compound, symmetry, case, functional, ΔHf [eV/atom]
Ca2N, I41/amd, -, r²SCAN, -0.8
rhombohedral Ca3Sc2Ti3O12, #146, -, r²SCAN, -3.5
trigonal Pb3Sb2Se5Br2, #164, -, HSE06+D3, -0.5
rhombohedral PdCu4Al2, #166, -, r²SCAN, -0.3
TlHCO2, C2/c, -, r²SCAN, -0.9
SrGeOSe2, P212121, -, r²SCAN, -1.6
La3ZrSb5, P63/mcm, -, r2SCAN+rVV10, -1.2
hexagonal In5Sb, #191, -, r2SCAN+rVV10, 0.0
Sr2Cu2Ga, R-3m, -, r²SCAN, -0.2
monoclinic RbCr3As3, #11, NM calculation, r²SCAN, -0.2
hexagonal ThPdIn, #189, -, r²SCAN, -0.8
hexagonal Ba2W3As3, #187, -, r2SCAN+rVV10, -0.6